Simulation summary

Task: estimate the PW91 result for orthorhombic IrCo₂Ni (1 1 0) (Pmmm) (slab thickness = 4.2 Å) (remark: not the ground state).
Answer: surface energy σ 2.35 J m⁻²

Q: What does PBE give for orthorhombic Ti₂Co₄AgAl (1 0 0) (Cmmm) (slab thickness = 6.0 Å) (remark: doubtful: it includes the strain energy of another functional's geometry)?
A: The surface energy σ is 2.20 J m⁻².

Q: What does PBEsol give for monoclinic Al₇InP₂As₂Sb₄ (Cm)?
A: The electron effective mass m* is 0.20 mₑ.

Task: estimate the PBEsol result for a neutral Ta-on-Li antisite defect in LiNbO3-type LiTaO₃ (40 atoms per supercell).
Answer: mean outward relaxation of the nearest neighbours around the defect 0.006 Å and largest atomic shift in the host crystal 0.177 Å

Task: estimate the LDA result for monoclinic CdAl₅ (0 0 1) (P2/m) (slab thickness = 7.2 Å).
Answer: mean density of states in a window of roughly ±0.2 eV centred on EF 0.464 states/eV per atom

Q: What does PBEsol give for tetragonal LaPt₂GeSi (1 0 0) (P4/nmm) (slab thickness = 4.4 Å)?
A: The mean density of states in a window of roughly ±0.2 eV centred on EF is 0.753 states/eV per atom.

Q: What does PBE+U give for a neutral Ca interstitial in CaV2O6 (C2/m) (27-atom cell)?
A: The net μ_spin per cell is 2 μ_B and the largest single-site spin moment (m_max) is 0.902 μ_B.

Q: What does PET-OMat-S (machine-learned potential) give for monoclinic Nb₅TeSeS₂ (Cm)?
A: The cell volume per atom is 18.8 Å^3/atom.

Q: What does PBE give for Al4PAs3 (Pmm2)?
A: The cell volume per atom is 22.8 Å^3/atom.

Q: What does PET-OMat-S (machine-learned potential) give for zinc-blende TlBi (1 1 0) (slab thickness = 4.8 Å)?
A: The surface energy σ is 0.15 J m⁻².

Q: What does PBE give for rhombohedral Ni₃S₂ (0001) (R32) (slab thickness = 4.7 Å)?
A: The surface energy σ is 1.40 J m⁻².

Task: estimate the r2SCAN result for phenacite-type Ge₃N₄ (remark: doubtful: it includes the strain energy of another functional's geometry).
Answer: formation enthalpy -0.17 eV per atom
Experiment gives Ge3N4 (phase not stated) a formation enthalpy of -65.3 kJ/mol (298 K).

Task: estimate the PBE result for N substituting for C in 3C-SiC (F-43m) (1 in 16).
Answer: lattice parameter along the a axis 4.376 Å, average bond length at the dopant site (4 nearest neighbors) 1.923 Å and relative change in mean atomic volume -0.822 %

Task: estimate the PBEsol result for Sb replacing Zn in orthorhombic AlGaZnO₄ (Imma) (on 1 of 4 sublattice sites) (remark: doubtful).
Answer: net μ_spin per cell 0.466 μ_B and largest single-site spin moment (m_max) 0.044 μ_B

Q: What does WC give for substitutional Cd in hcp In (P6₃/mmc) (6.25% Cd doping)?
A: The mean density of states in a window of roughly ±0.4 eV centred on EF is 0.440 states/eV per atom.

Q: What does LDA give for trigonal In₃P₂As (112̄0) (P3m1) (slab thickness = 8.5 Å) (remark: doubtful: it includes the strain energy of another functional's geometry)?
A: The surface energy σ is 0.70 J m⁻².

Task: estimate the PBEsol result for a neutral Sb-on-Al antisite defect in tetragonal GaAlSb₂ (P4̄m2) (32 atoms per supercell).
Answer: mean outward relaxation of the nearest neighbours around the defect 0.255 Å and largest atomic shift in the host crystal 0.274 Å

Q: What does PBE give for Hf3TiO8 (P-43m)?
A: The average ε∞ is 5.460.

Task: estimate the r2SCAN result for Mg4Sn2SiGeN8 (P1).
Answer: max. Γ phonon freq. (computed cell) 821.7 cm^-1 and E_mix (ref. Mg₂SnGeN₄ and Mg₂SnSiN₄, both Pc) -0.260 meV/atom

Task: estimate the revPBE result for a neutral Sn-site vacancy in rhombohedral Si₂GeSn (R3m) (28 atoms per supercell).
Answer: calculated energy of the lowest unoccupied state relative to the highest occupied state 0.000 eV

Task: estimate the PBEsol result for a neutral Li vacancy in α-LiAlO2 (R-3m) (under -0.75% of biaxial strain in the (0001) plane ({111} on the underlying cubic axes), 28-atom cell, from the pure elements).
Answer: formation energy E_f 5.02 eV

Task: estimate the PET-OMat-S (machine-learned potential) result for a neutral Ge-on-Si antisite defect (site 1 of 2) in monoclinic GeSi₂N₄ (P2₁/m) (28-atom supercell, referenced to the pure elements).
Answer: formation energy E_f 2.56 eV

Q: What does r2SCAN give for tetragonal W₂B (1 0 1) (I4/mcm) (slab thickness = 3.6 Å)?
A: The surface energy σ is 3.40 J m⁻².

Task: estimate the PBE result for Sb replacing Sn in trigonal SnGe₂ (P3̄m1) (on 1 of 8 sublattice sites) (remark: doubtful).
Answer: mean density of states in a window of roughly ±0.4 eV centred on EF 0.195 states/eV per atom